DFT results

Within TPSS, tetragonal Ta2NbSi2 (P4/mbm) is found to have a DOS near EF (about ±0.4 eV) of 0.557 states/eV per atom. Within DFT-HSE06, tetragonal Ti2InGa (P4/mmm) (remark: doubtful: it includes the strain energy of another functional's geometry) is found to have an E_form of -0.38 eV atom⁻¹. Within DFT-r2SCAN, Sr4ZnHg3O8 (R-3m) is found to have an orientationally averaged effective hole mass (harmonic average) of 1.308 m_e and a SrZnO2–SrHgO2 mixing energy (R-3m endmembers as reference) of 6.715 meV per atom. orthorhombic Sc4Ga3Ge (Pmm2) was studied in DFT-r2SCAN, where its DOS near EF (about ±0.4 eV) equals 0.660 states/eV per atom. Y-site Hf (Hf_Y) in orthorhombic YVO4 (Cmcm) (sublattice concentration 1/6) was studied in r²SCAN+rVV10, where its total spin magnetic moment of the cell equals 0.973 μB and its maximum local spin moment equals 0.174 μB. S-site C (CS) (site 1 of 3) in wurtzite-stannite Cu2HgSiS4 (sublattice concentration 1/16) was studied in DFT-PBEsol, where its computed largest energy gap near the Fermi level equals 0.614 eV and its computed energy gap between occupied and unoccupied states equals 0.000 eV. A neutral Sc vacancy defect (VSc) in cubic Laves phase ScIr2 (Ir-rich case, periodic cell with 24 atoms) was studied in DFT (LDA) (remark: doubtful: it includes the strain energy of another functional's geometry), where its defect formation enthalpy ΔHf equals 3.04 eV. Li3PTe2Se2 (Pc) was studied in DFT-r2SCAN, where its bulk modulus K equals 24 GPa.